Simulation summary

Q: What does r2SCAN+U give for FeAlTeO6 (P-31c, trigonal) (300 K)?
A: The κ_L along a in a single 100 nm grain is 7.9 W/mK, the κ_L along b in a single 100 nm grain is 7.9 W/mK and the lattice contribution to the thermal conductivity along c within one grain of size 100 nm is 7.2 W/mK.

Q: What does r²SCAN give for cristobalite-type BAsO4 (600 K)?
A: The κ_L along a in a single 100 nm grain is 12 W/mK, the κ_L along b in a single 100 nm grain is 12 W/mK and the lattice contribution to the thermal conductivity along c within one grain of size 100 nm is 9.0 W/mK.

Q: What does r2SCAN+rVV10 give for orthorhombic SiP2 (Pbam, orthorhombic) (600 K)?
A: The κ_L along a in a single 100 nm grain is 3.6 W/mK, the κ_L along b in a single 100 nm grain is 0.70 W/mK and the lattice contribution to the thermal conductivity along c within one grain of size 100 nm is 24 W/mK.

Task: estimate the r2SCAN+U result for NiSeO4 (Cmcm) (at 600 K).
Answer: κ_L along a in a single 100 nm grain 5.0 W/mK, κ_L along b in a single 100 nm grain 3.6 W/mK and lattice contribution to the thermal conductivity along c within one grain of size 100 nm 3.7 W/mK

Task: estimate the r²SCAN result for ZnPdScO4 (C2/c, monoclinic) (300 K).
Answer: κ_L along a in a single 100 nm grain 10 W/mK, κ_L along b in a single 100 nm grain 8.2 W/mK and lattice contribution to the thermal conductivity along c within one grain of size 100 nm 8.3 W/mK

Q: What does r2SCAN+rVV10 give for BaAl2S4 (I422, tetragonal) (300 K)?
A: The κ_L along a in a single 100 nm grain is 1.8 W/mK, the κ_L along b in a single 100 nm grain is 1.8 W/mK and the lattice contribution to the thermal conductivity along c within one grain of size 100 nm is 7.8 W/mK.

Task: estimate the r²SCAN result for ScAl(BO3)2 (R-3) (at 600 K).
Answer: κ_L along a in a single 100 nm grain 8.5 W/mK, κ_L along b in a single 100 nm grain 8.5 W/mK and lattice contribution to the thermal conductivity along c within one grain of size 100 nm 6.7 W/mK

Q: What does r²SCAN give for LaAuO3 (Pbcm, orthorhombic) (600 K)?
A: The κ_L along a in a single 100 nm grain is 1.9 W/mK, the κ_L along b in a single 100 nm grain is 2.4 W/mK and the lattice contribution to the thermal conductivity along c within one grain of size 100 nm is 4.1 W/mK.

Q: What does r2SCAN+rVV10 give for Sc4Te5Se (C2/m, monoclinic) (300 K)?
A: The κ_L along a in a single 100 nm grain is 1.5 W/mK, the κ_L along b in a single 100 nm grain is 3.0 W/mK and the lattice contribution to the thermal conductivity along c within one grain of size 100 nm is 1.1 W/mK.

Task: estimate the r²SCAN result for B2SeS2 (I41md) (at 300 K).
Answer: κ_L along a in a single 100 nm grain 7.8 W/mK, κ_L along b in a single 100 nm grain 7.8 W/mK and lattice contribution to the thermal conductivity along c within one grain of size 100 nm 6.8 W/mK

Q: What does r²SCAN give for Ca3BN3 (P4/mmm, tetragonal) (600 K)?
A: The κ_L along a in a single 100 nm grain is 4.9 W/mK, the κ_L along b in a single 100 nm grain is 4.9 W/mK and the lattice contribution to the thermal conductivity along c within one grain of size 100 nm is 2.1 W/mK.

Q: What does r2SCAN+U give for CrSnMoO6 (P4_2nm, tetragonal) (300 K)?
A: The κ_L along a in a single 100 nm grain is 11 W/mK, the κ_L along b in a single 100 nm grain is 11 W/mK and the lattice contribution to the thermal conductivity along c within one grain of size 100 nm is 11 W/mK.

Q: What does r²SCAN give for Cu2GaAlS4 (I-42m, tetragonal) (600 K)?
A: The κ_L along a in a single 100 nm grain is 2.4 W/mK, the κ_L along b in a single 100 nm grain is 2.4 W/mK and the lattice contribution to the thermal conductivity along c within one grain of size 100 nm is 1.7 W/mK.

Q: What does r²SCAN give for ZrSnO4 (I-4m2) (at 600 K)?
A: The κ_L along a in a single 100 nm grain is 8.3 W/mK, the κ_L along b in a single 100 nm grain is 8.3 W/mK and the lattice contribution to the thermal conductivity along c within one grain of size 100 nm is 4.1 W/mK.

Q: What does r2SCAN+rVV10 give for NbOF3 (Cmcm, orthorhombic) (300 K)?
A: The κ_L along a in a single 100 nm grain is 1.1 W/mK, the κ_L along b in a single 100 nm grain is 4.9 W/mK and the lattice contribution to the thermal conductivity along c within one grain of size 100 nm is 6.4 W/mK.

Task: estimate the r²SCAN result for KZnP (P6_3/mmc, hexagonal) (300 K).
Answer: κ_L along a in a single 100 nm grain 6.0 W/mK, κ_L along b in a single 100 nm grain 6.0 W/mK and lattice contribution to the thermal conductivity along c within one grain of size 100 nm 2.1 W/mK

Task: estimate the r2SCAN+rVV10 result for alpha-SnS (300 K).
Answer: κ_L along a in a single 100 nm grain 1.1 W/mK, κ_L along b in a single 100 nm grain 3.2 W/mK and lattice contribution to the thermal conductivity along c within one grain of size 100 nm 1.7 W/mK

Task: estimate the r²SCAN result for Ba4PdTi2O10 (Cmce, orthorhombic) (600 K).
Answer: κ_L along a in a single 100 nm grain 1.4 W/mK, κ_L along b in a single 100 nm grain 0.88 W/mK and lattice contribution to the thermal conductivity along c within one grain of size 100 nm 1.3 W/mK

Q: What does r²SCAN give for Tl2TiO3 (Pnma, orthorhombic) (300 K)?
A: The κ_L along a in a single 100 nm grain is 0.64 W/mK, the κ_L along b in a single 100 nm grain is 1.4 W/mK and the lattice contribution to the thermal conductivity along c within one grain of size 100 nm is 0.70 W/mK.

Q: What does r²SCAN give for LiBaBO3 (P2_1/c, monoclinic) (300 K)?
A: The κ_L along a in a single 100 nm grain is 1.3 W/mK, the κ_L along b in a single 100 nm grain is 1.5 W/mK and the lattice contribution to the thermal conductivity along c within one grain of size 100 nm is 1.5 W/mK.

Q: What does r²SCAN give for melilite-type Eu2MgSi2O7 (300 K)?
A: The κ_L along a in a single 100 nm grain is 1.8 W/mK, the κ_L along b in a single 100 nm grain is 1.8 W/mK and the lattice contribution to the thermal conductivity along c within one grain of size 100 nm is 1.1 W/mK.

Q: What does r2SCAN+rVV10 give for Ba2ZnGeO (P2_1/m, monoclinic) (300 K)?
A: The κ_L along a in a single 100 nm grain is 0.96 W/mK, the κ_L along b in a single 100 nm grain is 1.5 W/mK and the lattice contribution to the thermal conductivity along c within one grain of size 100 nm is 0.87 W/mK.

Q: What does r²SCAN give for Mg6SeS5 (C2/m, monoclinic) (600 K)?
A: The κ_L along a in a single 100 nm grain is 2.4 W/mK, the κ_L along b in a single 100 nm grain is 2.3 W/mK and the lattice contribution to the thermal conductivity along c within one grain of size 100 nm is 2.5 W/mK.

Q: What does r²SCAN give for TbMoO4F (P21/c) (at 600 K)?
A: The κ_L along a in a single 100 nm grain is 1.3 W/mK, the κ_L along b in a single 100 nm grain is 1.2 W/mK and the lattice contribution to the thermal conductivity along c within one grain of size 100 nm is 1.5 W/mK.